Simulation summary

SnCaSr in Pnma, #62, T/K = 600 / r2SCAN meta-GGA / cubic forces at classical thermal displacements percent of harmonic: 26 / four phonon percent of heat carrying phonons scattering: 19 / tunnelling percent of conductivity: 14
CuLaBaS3 in Pnma, #62, T/K = 300 / r2SCAN meta-GGA / cubic forces at classical thermal displacements percent of harmonic: 20 / four phonon percent of heat carrying phonons scattering: 6 / tunnelling percent of conductivity: 12
C40 CrSi2 in P6222, #180, T/K = 600 / r2SCAN meta-GGA / cubic forces at classical thermal displacements percent of harmonic: 15 / four phonon percent of heat carrying phonons scattering: 10 / tunnelling percent of conductivity: 4
BeLi2SiTe4 in I-4, #82, T/K = 300 / r2SCAN+rVV10 / cubic forces at classical thermal displacements percent of harmonic: 21 / four phonon percent of heat carrying phonons scattering: 11 / tunnelling percent of conductivity: 1